| Compound | Space group | System | Theory | Remark | Result |
|---|---|---|---|---|---|
| NaBrF$_2$ | P6$_3$/mmc, hexagonal | lattice fixed to that of NaClF$_2$ | r2SCAN | - | mean nearest-neighbor separation 2.055 angstrom; average Br-site bond length (2 nearest neighbors) 1.973 angstrom |
| MgCdSn2SbAs3 | Cm | - | PET-OMat-S (machine-learned potential) | without LO-TO splitting | top zone-centre optical mode 279 1/cm |
| ZnC$_4$H$_4$Se$_3$S | P1, triclinic | - | r2SCAN | - | maximum zone-centre vibrational frequency of the computational cell 3069 1/cm; mixing enthalpy with respect to C2 ZnC$_4$H$_4$S$_4$ and C2 ZnC$_4$H$_4$Se$_4$ 1.26 meV atom⁻¹ |
| rock-salt GaN | Fm-3m | - | r2SCAN | - | maximum zone-centre vibrational frequency of the computational cell 600.6 1/cm |